Computed values

amorphous SiO2 with 4.1 OH/nm², reaction C5H13O2Si* + H2 → C5H14O2Si + H* at a full inhibitor layer of trimethoxy(propyl)silane (bound by Si(nPr)(OMe)3 + H* → SiC5H13O2* + CH4O; 2.8 per nm²), lateral cell area: 1.45 nm² / r2SCAN+rVV10 (remark: this method missed its lab check on layers' densities and losses; one patch of a glass that a learned potential made; the slab has a lower form) / transition-state energy (relative to the separated reactants): 2.55 eV / largest barrier from a minimum on the path itself: 2.54 eV / reaction energy (from the separated reactants to the adsorbed products): 1.55 eV / reaction energy (from the separated reactants to the separated products): 2.10 eV / desorption energy of the gaseous product: 0.54 eV
reaction Rh(EtCp)(cod)* → Rh(cyclo[CH2CH2CHCHCH2CHCHCH])(EtCp)* + H* on Rh(211), cod: 1,5-cyclooctadiene / RPBE//rev-vdW-DF2 (remark: the barrier may be far too high, as the path may not begin at the reactant's lowest pose) / energy of the transition state relative to the gas-phase reactant: 1.43 eV
bare Si(100) in the p(2×2) buckled-dimer reconstruction, surface Si atom (bonded to 3 Si, and to Cl of the adsorbate; 0.5 Å below the adsorbate-free surface's top heavy atom) beside intact adsorbed SiMe3Cl, adsorbed at a surface density of 0.85 × 10¹⁴ per cm² / r2SCAN ΔSCF on r2SCAN+rVV10 geometries (remark: its lab check passed, but had no case like this; at best metastable, as a reacted form is lower) / core-level Si 2p3/2 binding energy (from the vacuum level of the adsorbate-free surface, calibrated to one measured line): 105.06 eV / core-level Si 2p3/2 binding-energy shift (relative to the substrate's own line): 0.81 eV / initial-state part of the Si 2p3/2 shift (relative to the substrate's own line): 0.83 eV / final-state (screening) part of the Si 2p3/2 shift (relative to the substrate's own line): -0.02 eV
gas-phase dissociation SiMeI⁻ → SiMe + I⁻ / ωB97M-V//ωB97X-D3(BJ) (remark: not checked against measurements) / dissociation energy at 0 K: 1.24 eV
decomposition of surface-bound CH3CC to surface-bound CH2CC and hydrogen adatom on Ru(10-11) / rev-vdW-DF2 / C-H distance in the transition state (breaking bond): 1.55 Å / magnitude of the transition state's imaginary frequency (rigid slab): 862 cm-1 / net Bader charge on the adsorbate in the transition state: -0.73 e / zero-point correction to the forward barrier: -0.13 eV
amorphous In-Ga-Zn-O (In:Ga:Zn = 1:2:1), Ga atom (bonded to 4 O and 1 H; to 4 O without the defect; 2.06 Å from the defect) at an O vacancy holding two H (charge +2; as one H on metal and a hydroxyl; the missing O was bonded to 2 In, 1 Ga and 1 Zn; nearest metals Zn at 2.0 Å, Ga at 2.1 Å, In at 2.5 Å, In at 2.9 Å and Ga at 3.2 Å) / HSE06 on r2SCAN geometries (remark: such values missed their lab check; a learned potential made the glass) / quadrupole coupling C_Q of ⁷¹Ga: -14.8 MHz
gas-phase reaction ZrMe3 → ZrMe2 + Me / a collision-limit estimate on ωB97M(2)//PBE0-D3(BJ) (remark: not checked against measurements; a ground state's spin is unsure) / log10 of an upper bound on the high-pressure rate constant in s⁻¹ (200 °C): -18.0 / log10 of an upper bound on the high-pressure rate constant in s⁻¹ (300 °C): -11.9 / log10 of an upper bound on the high-pressure rate constant in s⁻¹ (400 °C): -7.6
molybdenite (MoS2) (P6_3/mmc), Ir_Mo defect / HSE (remark: spin-orbit coupling matters here, and is left out; less sure for a partly filled d or f shell) / transition level above valence band (+1/0): 0.47 eV / transition level below conduction band (+1/0): 0.98 eV / transition level above valence band (0/-1): 0.83 eV / transition level below conduction band (0/-1): 0.62 eV